Computed values

According to PBEsol, fcc Cu asymmetric Σ75 grain boundary (3 -4 0)/(2 -11 10) (52.2°) with interstitial N (site ranked 2 of 90 from the most stable by a learned potential, 1.04 solute atoms per nm²) (remark: not checked against measurements; may depend on the cell's size) has a segregation energy E_seg, referenced to the lowest-energy site in bulk Cu (negative means segregation is favorable) of -0.75 eV.